Task: estimate the r2SCAN result for the (110) facet of cubic Ni$_3$Al$_{15}$Ge$_4$ (Im-3m, cubic) (no spin).
Answer: surface energy 1.26 J/m2

Task: estimate the r²SCAN+rVV10 result for rhombohedral Mg$_5$O$_4$(OH)$_2$ (R-3m, rhombohedral).
Answer: energy of formation -2.58 eV/atom

Q: What does HSE06 give for triclinic La$_2$B$_4$O$_9$ (P-1, triclinic)?
A: The volume is 10.3 Å³/atom.

Task: estimate the r2SCAN result for the (001) facet of ThCr2Si2-type ScCo$_2$Si$_2$ (no spin).
Answer: surface energy 1.87 J/m2

Q: What does r2SCAN give for L12 CoPd$_3$?
A: The mean energy of a set of vacancies is 1.15 eV.

Q: What does r²SCAN+U give for monoclinic TaWO$_5$ (C2/c, monoclinic)?
A: The energy of formation is -2.63 eV/atom.

Task: estimate the RPBE result for the (010) facet of monoclinic Sc$_5$SnTe$_5$ (C2/m, monoclinic).
Answer: adsorption energy of H by RPBE 0.43 eV

Task: estimate the r2SCAN result for interstitial F in Sc2SnSb (Cmcm).
Answer: binding energy of one added F atom 3.19 eV, volume that one added F atom takes up 11.6 Å³ and change of the cell's net moment with one F atom added 0.00 μB